DFT results

## orthorhombic TiGeSi (F222, orthorhombic)
PBEsol+DMFT results
maximum long-time d-shell magnetic moment in the paramagnetic phase: 0.064 μ_B
max. d-shell μ_inst: 1.635 μ_B
quasiparticle mass renormalisation: 1.106

## L21 MnCo2Al
PBEsol+DMFT results
maximum long-time d-shell magnetic moment in the paramagnetic phase: 3.230 μ_B
max. d-shell μ_inst: 3.456 μ_B

## rhombohedral bismuth chromium oxide (BiCrO3) (R-3c, rhombohedral)
PBEsol+DMFT results
remark: not the ground state
maximum long-time d-shell magnetic moment in the paramagnetic phase: 2.876 μ_B
max. d-shell μ_inst: 3.024 μ_B

## MnPtF6 (R-3), +3% uniaxial strain along [11-20], other dimensions held
PBEsol+DMFT results
maximum long-time d-shell magnetic moment in the paramagnetic phase: 4.880 μ_B
max. d-shell μ_inst: 4.893 μ_B

## orthorhombic iron boride (FeB) (Cmcm, orthorhombic)
PBEsol+DMFT results
maximum long-time d-shell magnetic moment in the paramagnetic phase: 0.982 μ_B
max. d-shell μ_inst: 1.924 μ_B
quasiparticle mass renormalisation: 2.746

## hexagonal VTaCO (P-6m2, hexagonal)
PBEsol+DMFT results
maximum long-time d-shell magnetic moment in the paramagnetic phase: 0.365 μ_B
max. d-shell μ_inst: 1.817 μ_B
quasiparticle mass renormalisation: 1.308

## orthorhombic chromium aluminum sulfide (CrAlS3) (Cmc2_1, orthorhombic), fixed CrAlSe3 cell
PBEsol+DMFT results
maximum long-time d-shell magnetic moment in the paramagnetic phase: 3.210 μ_B
max. d-shell μ_inst: 3.401 μ_B

## monoclinic hafnium tungsten titanium silicide (HfW2TiSi4) (Pm, monoclinic)
PBEsol+DMFT results
maximum long-time d-shell magnetic moment in the paramagnetic phase: 0.027 μ_B
max. d-shell μ_inst: 1.606 μ_B
quasiparticle mass renormalisation: 1.035